First-principles data

Crystal; Symmetry; Case; Functional; Remark; Result
monoclinic hafnium oxide; -; Ti_Hf, q = 0; DFT-r2SCAN; such values missed their lab check; "initial-state O 1s binding-energy shift from the perfect crystal (one atom 1.9 Å from the defect's centre, the lower in value of 2 sorts there) 0.27 eV; initial-state O 1s binding-energy shift from the perfect crystal (one atom 1.9 Å from the defect's centre, the higher in value of 2 sorts there) 0.42 eV; initial-state O 1s binding-energy shift from the perfect crystal (one atom 2.0 Å from the defect's centre) 0.19 eV; initial-state O 1s binding-energy shift from the perfect crystal (mean over 2 atoms 2.1 Å from the defect's centre) -0.04 eV; initial-state O 1s binding-energy shift from the perfect crystal (one atom 2.3 Å from the defect's centre, the lower in value of 2 sorts there) -0.18 eV; initial-state O 1s binding-energy shift from the perfect crystal (one atom 2.3 Å from the defect's centre, the higher in value of 2 sorts there) -0.11 eV"
α-quartz silica; -; nearest-neighbor Na_i–Ge_Si pair, q = +1; DFT-r2SCAN; such values missed their lab check; "initial-state O 1s binding-energy shift from the perfect crystal (one atom 1.3 Å from the defect's centre) 1.45 eV; initial-state O 1s binding-energy shift from the perfect crystal (one atom 2.1 Å from the defect's centre) 1.03 eV; initial-state O 1s binding-energy shift from the perfect crystal (one atom 2.2 Å from the defect's centre) 1.04 eV; initial-state Si 2p binding-energy shift from the perfect crystal (one atom 2.6 Å from the defect's centre) 1.09 eV; initial-state O 1s binding-energy shift from the perfect crystal (one atom 2.6 Å from the defect's centre) 1.30 eV; initial-state O 1s binding-energy shift from the perfect crystal (mean over 2 atoms 2.9 Å from the defect's centre) 1.23 eV"
IGZO (InGaZnO4); P2/m, No. 10; nearest-neighbor v_O–v_O pair, row-ordered Ga/Zn, charge state +2, at the O site coordinated by 1 Zn (1.98 Å) and 3 In (2.15–2.17 Å); DFT-r2SCAN; such values missed their lab check; "initial-state O 1s binding-energy shift from the perfect crystal (one atom 2.7 Å from the defect's centre) 0.64 eV; initial-state O 1s binding-energy shift from the perfect crystal (mean over 2 atoms 2.8 Å from the defect's centre, the lower in value of 2 sorts there) 0.58 eV; initial-state O 1s binding-energy shift from the perfect crystal (one atom 2.8 Å from the defect's centre, the higher in value of 2 sorts there) 0.64 eV; initial-state O 1s binding-energy shift from the perfect crystal (one atom 3.3 Å from the defect's centre) 0.44 eV; initial-state O 1s binding-energy shift from the perfect crystal (one atom 3.4 Å from the defect's centre) 0.43 eV; initial-state O 1s binding-energy shift from the perfect crystal (mean over 2 atoms 3.7 Å from the defect's centre) 0.61 eV"
HfZrO4; Pc; interstitial H next to interstitial O, polar orthorhombic phase, Hf and Zr in alternate (001) planes, charge +1, on the O site with 2 Zr at 2.04 to 2.16 Å and 1 Hf at 2.13 Å; DFT-r2SCAN; such values missed their lab check; "initial-state O 1s binding-energy shift from the perfect crystal (one atom 3.0 Å from the defect's centre) 0.19 eV; initial-state O 1s binding-energy shift from the perfect crystal (one atom 3.2 Å from the defect's centre) 0.32 eV; initial-state O 1s binding-energy shift from the perfect crystal (one atom 3.3 Å from the defect's centre) 0.12 eV; initial-state O 1s binding-energy shift from the perfect crystal (one atom 3.7 Å from the defect's centre) 0.11 eV; initial-state O 1s binding-energy shift from the perfect crystal (one atom 3.8 Å from the defect's centre) 0.15 eV; initial-state O 1s binding-energy shift from the perfect crystal (one atom 4.7 Å from the defect's centre) 0.32 eV"
α-alumina; R-3c, No. 167; nearest-neighbor Zn_Al–F_O pair, q = 0; DFT-r2SCAN; such values missed their lab check; "initial-state O 1s binding-energy shift from the perfect crystal (one atom 3.2 Å from the defect's centre, the lower in value of 2 sorts there) 0.04 eV; initial-state O 1s binding-energy shift from the perfect crystal (one atom 3.2 Å from the defect's centre, the higher in value of 2 sorts there) 0.15 eV; initial-state O 1s binding-energy shift from the perfect crystal (mean over 2 atoms 3.6 Å from the defect's centre) 0.10 eV; initial-state O 1s binding-energy shift from the perfect crystal (one atom 3.8 Å from the defect's centre) 0.12 eV; initial-state O 1s binding-energy shift from the perfect crystal (one atom 4.6 Å from the defect's centre) 0.18 eV; initial-state O 1s binding-energy shift from the perfect crystal (one atom 5.1 Å from the defect's centre) -0.25 eV"
beta-gallium oxide; -; C_i, q = +2; DFT-r2SCAN; such values missed their lab check; "initial-state O 1s binding-energy shift from the perfect crystal (one atom 3.1 Å from the defect's centre) 0.68 eV; initial-state O 1s binding-energy shift from the perfect crystal (one atom 3.2 Å from the defect's centre) 0.77 eV; initial-state O 1s binding-energy shift from the perfect crystal (one atom 3.8 Å from the defect's centre) 1.06 eV"
zircon (ZrSiO4); -; v_O, q = 0; DFT-r2SCAN; such values missed their lab check; "initial-state O 1s binding-energy shift from the perfect crystal (one atom 2.4 Å from the defect's centre, the lower in value of 2 sorts there) -0.11 eV; initial-state O 1s binding-energy shift from the perfect crystal (one atom 2.4 Å from the defect's centre, the higher in value of 2 sorts there) 0.29 eV; initial-state O 1s binding-energy shift from the perfect crystal (mean over 2 atoms 2.7 Å from the defect's centre) -0.20 eV; initial-state O 1s binding-energy shift from the perfect crystal (mean over 2 atoms 2.8 Å from the defect's centre, the lower in value of 2 sorts there) 0.04 eV; initial-state O 1s binding-energy shift from the perfect crystal (mean over 2 atoms 2.8 Å from the defect's centre, the higher in value of 2 sorts there) 0.12 eV; initial-state O 1s binding-energy shift from the perfect crystal (mean over 2 atoms 3.1 Å from the defect's centre) 0.06 eV"
bixbyite indium oxide; -; nearest-neighbor v_O–Si_In pair, In site (6 × O, 2.13–2.23 Å), q = +3; DFT-r2SCAN; such values missed their lab check; "initial-state O 1s binding-energy shift from the perfect crystal (one atom 1.4 Å from the defect's centre) 1.31 eV; initial-state O 1s binding-energy shift from the perfect crystal (one atom 1.7 Å from the defect's centre) 1.45 eV; initial-state O 1s binding-energy shift from the perfect crystal (one atom 1.9 Å from the defect's centre) 1.55 eV; initial-state O 1s binding-energy shift from the perfect crystal (one atom 2.8 Å from the defect's centre) 1.26 eV; initial-state O 1s binding-energy shift from the perfect crystal (one atom 3.1 Å from the defect's centre, the lower in value of 2 sorts there) 0.48 eV; initial-state O 1s binding-energy shift from the perfect crystal (one atom 3.1 Å from the defect's centre, the higher in value of 2 sorts there) 1.48 eV"
monoclinic ZrO2; P21/c; interstitial H next to interstitial O, charge -1; DFT-r2SCAN; such values missed their lab check; "initial-state O 1s binding-energy shift from the perfect crystal (one atom 2.8 Å from the defect's centre, the lower in value of 2 sorts there) -0.38 eV; initial-state O 1s binding-energy shift from the perfect crystal (one atom 2.8 Å from the defect's centre, the higher in value of 2 sorts there) -0.14 eV; initial-state O 1s binding-energy shift from the perfect crystal (one atom 2.9 Å from the defect's centre) -0.13 eV; initial-state O 1s binding-energy shift from the perfect crystal (one atom 4.3 Å from the defect's centre) -0.27 eV"
B4 zinc oxide; -; nearest-neighbor v_O–Ag_Zn pair, q = -1; DFT-r2SCAN; such values missed their lab check; "initial-state O 1s binding-energy shift from the perfect crystal (mean over 3 atoms 2.8 Å from the defect's centre) -0.93 eV; initial-state O 1s binding-energy shift from the perfect crystal (one atom 3.1 Å from the defect's centre) -0.45 eV; initial-state O 1s binding-energy shift from the perfect crystal (mean over 3 atoms 3.3 Å from the defect's centre) -0.40 eV; initial-state O 1s binding-energy shift from the perfect crystal (mean over 2 atoms 3.6 Å from the defect's centre) -0.34 eV; initial-state O 1s binding-energy shift from the perfect crystal (mean over 2 atoms 3.7 Å from the defect's centre) -0.30 eV"
hexagonal lanthanum oxide; -; Ti_La, q = +1; DFT-r2SCAN; such values missed their lab check; "initial-state O 1s binding-energy shift from the perfect crystal (mean over 3 atoms 1.8 Å from the defect's centre, the lower in value of 2 sorts there) 0.89 eV; initial-state O 1s binding-energy shift from the perfect crystal (one atom 1.8 Å from the defect's centre, the higher in value of 2 sorts there) 1.23 eV; initial-state O 1s binding-energy shift from the perfect crystal (mean over 3 atoms 3.5 Å from the defect's centre) -0.20 eV"